## Sn₂Ge₅Si₅ in P4̄m2
r2SCAN meta-GGA results
lattice constant a: 4.048 Å
lattice constant c: 17.18 Å

## barium chromate (BaCrO₄) in Cmcm, (001)-oriented surface, film thickness 11.9 Å
HSE06 hybrid DFT results
ionization potential: 7.9 eV

## Nb₂Ir₂In in P4/mbm
PET-OMat-S (machine-learned potential) results
lowest optical phonon at the zone centre (negative if imaginary): 41.08 cm⁻¹

## Ga4Al2As5P in C222
GFN1-xTB (tight binding) results
bulk modulus: 61 GPa

## Ti₃VC₃ (001) surface in Cmcm, film thickness 10.8 Å
MS0 results
remark: doubtful: it includes the strain energy of another functional's geometry
surface energy: 1.8 J/m²

## ScPtNiGa in P63mc, (10-10) surface, 14.4 Å film
HSEsol results
density of states within about 0.2 eV of the Fermi level: 0.468 states/eV per atom

## Y₂NiF₈ (110) surface in C2/m, film thickness 5.5 Å
SOGGA results
remark: doubtful: it includes the strain energy of another functional's geometry
surface energy: 1.0 J/m²

## La2InGa in P4/mmm, Sn substituting for Ga, 1 in 8
GGA-PBEsol results
density of states within about 0.4 eV of the Fermi level: 0.702 states/eV per atom

## BaLaFeO4 in I4mm, (100) surface, 9.4 Å film
GGA-PBEsol results
surface energy: 1.0 J/m²

## WIr3Co2 in C2/m
SevenNet-l3i5 (machine-learned potential) results
shear modulus (Hill average): 110.3 GPa
Young's modulus (Hill average): 292.7 GPa
Poisson's ratio (Hill average): 0.327
longitudinal speed of sound in a polycrystal: 4.903 km/s
transverse speed of sound in a polycrystal: 2.488 km/s
elastic Debye temperature: 347.5 K

## In₃AlO₆ (112̄0) surface in P6̄m2, film thickness 6.8 Å
GGA-PBEsol results
calculated smallest direct gap: 1.174 eV

## HfTi₂Al₄ (101) surface in I4/mmm, film thickness 16.6 Å
HISS results
calculated band gap: 0.0 eV

## ZrTa₅C₆ (010) surface in Cmmm, film thickness 20.1 Å
GGA-PBEsol results
work function: 3.7 eV

## Cr₂Hf₂C₃ in P1̄, Mn dopant on a Cr site (Mn_Cr), on 1 of 10 sublattice sites
r2SCAN meta-GGA results
density of states within about 0.4 eV of the Fermi level: 0.455 states/eV per atom
spin polarisation near the Fermi level: 15.63 %
net spin moment of the cell: 7.899 μB
largest spin moment on one atom: 1.896 μB

## YLuCl3F3 in Fmm2
r2SCAN meta-GGA results
energy of formation: -3.4 eV per atom

## TiV₃C₂P₂ in P3m1, neutral interstitial N (Nᵢ), 32-atom cell, μ_i = μ_i(pure element)
HSE06 hybrid DFT results
remark: doubtful: it includes the strain energy of another functional's geometry
defect formation energy: 2.4 eV

## W₄Mo₅ (110) surface in I4/mmm, film thickness 20.0 Å
r2SCAN+SOC results
surface energy: 3.2 J/m²

## Y₄AgSeS₂ in P2/m, Br dopant on a S site (Br_S) (site 2 of 2), on 1 of 8 sublattice sites
DFT-LDA results
remark: doubtful: it includes the strain energy of another functional's geometry
substitution energy: 2.2 eV

## Ni₂AuZn in P4/mmm
OFR2 results
density of states within about 0.4 eV of the Fermi level: 0.910 states/eV per atom
spin polarisation near the Fermi level: -36.63 %
largest spin moment on one atom: 0.312 μB

## Ba₃Ge₂Si₂ in Immm, As dopant on a Si site (As_Si), on 1 of 10 sublattice sites
HSE06 hybrid DFT results
remark: doubtful: it includes the strain energy of another functional's geometry
substitution energy: -0.7 eV

## Ti₃Ru (110) surface in P4/mmm, film thickness 8.6 Å
GGA-PBEsol results
work function: 4.2 eV

## CaMg₆Zn₆ (101̄1) surface in P6/mmm, film thickness 12.6 Å
r2SCAN meta-GGA results
mean distance to the nearest neighbour: 2.773 Å
distance between the film's outermost nuclei: 11.88 Å
shortest distance between two atoms: 2.567 Å

## V5GaGe2 in C2/c, neutral Ge-on-Ga antisite, 32-atom cell, from the pure elements
HSE06 hybrid DFT results
remark: doubtful: it includes the strain energy of another functional's geometry
defect formation energy: -0.4 eV

## Ti₂W₂C₃ in C2/m
MACE-MPA-0 (machine-learned potential) results
bulk modulus: 255 GPa